{"compound": "ZnO doped to 10^15 cm⁻³ with lithium, grown at 1300 °C in 10^−0.3 bar of hydrogen with the anion chemical potential a fraction 1 of the way from the anion-poor to the anion-rich limit, and subsequently annealed at 430 °C", "method": "VASP (PBEsol)", "remark": "hydrogen from H2 or its compound with the anion, whichever gives it the lower chemical potential", "Fermi level position at 300 K [eV]": 0.206, "EA − EV [eV]": 0.234, "log₁₀ of the solute saturation concentration in cm⁻³": 21.48, "dopant supersaturation [eV]": -2.57}